With HSE06-D3(BJ)//r2SCAN+rVV10, we obtain for the etch step SF6(g) → 4 F (each on 1 Si) + SF2 (on 1 C) (SF6 breaking its S-F bond) on bare (11-20) face of 4H-SiC (1.07 nm^2 surface supercell) (remark: not checked against measurements; its electronic state is in doubt) a reaction energy with the separated reactants as the zero of energy of -9.87 eV. Calculations on the reaction Ga-O + H2S → Ga-SH + H-O of one molecule with one Ga-O bond in Ga2O3 in non-crystalline form (for one 1.91 Å Ga–O bond chosen for its low-energy transition state, attacked Ga coordinated by 5 O, leaving O by 3 Ga, Ga–O–Ga angles 120° and 121° to that bond) with rev-vdW-DF2 on r2SCAN+rVV10 geometries (remark: the same calculation in r2SCAN+rVV10 missed its lab check on reaction energies; a learned potential made the glass; other bonds change too; the search is unsure in glasses with a metal; the attacked bond doesn't fully break) yield a product-state energy with the free molecule plus empty glass as the zero of energy (negative = more stable) of 0.57 eV.